Calculated properties

Fe6Pd3Rh [C2/m, monoclinic] | DFT (r2SCAN) | modulus of rigidity (G) 56 GPa | Young's modulus of elasticity 153 GPa